Computed values

BiGaSO6 [#149]; GGA-PBEsol; hole mass (harmonic mean over directions): 0.631 m_e; shear modulus (Hill average): 71.17 GPa; Young's modulus (Hill average): 186.6 GPa; elastic constant C11: 304.1 GPa; elastic constant C12: 151.4 GPa
Cs2MgC2O6 [#166]; GGA-PBEsol (remark: doubtful: it relaxed to a cell whose proportions differ from the given one's by over 8%); hole mass (harmonic mean over directions): 1.856 m_e; shear modulus (Hill average): 16.83 GPa; Young's modulus (Hill average): 41.67 GPa; elastic constant C11: 107.7 GPa; elastic constant C12: 40.95 GPa
Rb2PbSb2 [#72]; GGA-PBEsol (remark: doubtful: the gap is so narrow that the bands may be inverted); hole mass (harmonic mean over directions): 0.783 m_e
Cs3AgAuCl2Br3 [#107]; r2SCAN+D4; hole mass (harmonic mean over directions): 2.559 m_e; highest zone-centre vibration of the computed cell: 193.8 cm⁻¹
InGa2Al3P6 [P-4m2]; GGA-PBEsol; hole mass (harmonic mean over directions): 0.278 m_e; shear modulus (Hill average): 44.82 GPa; Young's modulus (Hill average): 113.9 GPa; elastic constant C11: 151.8 GPa; elastic constant C12: 34.12 GPa
Fr2Li2Hg2Te3Se [C2]; r²SCAN; hole mass (harmonic mean over directions): 0.429 m_e; highest zone-centre vibration of the computed cell: 277.4 cm⁻¹; energy of mixing from FrLiHgSe2 and FrLiHgTe2 in the I-4m2 structure: 6.071 meV/atom
MgCdO2 [Pmmn]; GGA-PBEsol; hole mass (harmonic mean over directions): 1.293 m_e; shear modulus (Hill average): 71.71 GPa; Young's modulus (Hill average): 185.6 GPa; Poisson's ratio (Hill average): 0.294; longitudinal speed of sound in a polycrystal: 6.297 km/s
NaSr2InI2Br4 [#1]; r²SCAN (remark: doubtful); hole mass (harmonic mean over directions): 3.584 m_e
Cd2HgZnS4 [R3m]; HLE17; hole mass (harmonic mean over directions): 0.491 m_e
Au3TaSe4 [#215]; GGA-PBEsol; hole mass (harmonic mean over directions): 0.402 m_e; shear modulus (Hill average): 17.80 GPa; Young's modulus (Hill average): 45.70 GPa; elastic constant C11: 68.47 GPa; elastic constant C12: 18.64 GPa
SnHgSe2 [#186]; r2SCAN+rVV10 (remark: doubtful: the gap is so narrow that the bands may be inverted); hole mass (harmonic mean over directions): 0.853 m_e
RbAuSe [#63]; GGA-PBEsol; hole mass (harmonic mean over directions): 0.743 m_e
GeSi6C7 [R3m]; GFN1-xTB (tight binding); hole mass (harmonic mean over directions): 0.923 m_e
Sr2ZrSnO6 [#6]; DFT-LDA (remark: doubtful); hole mass (harmonic mean over directions): 3.870 m_e
Sn2BO3Br [P321]; r²SCAN; hole mass (harmonic mean over directions): 1.010 m_e
Mg3PBrI2 [#6]; r²SCAN (remark: doubtful); hole mass (harmonic mean over directions): 0.684 m_e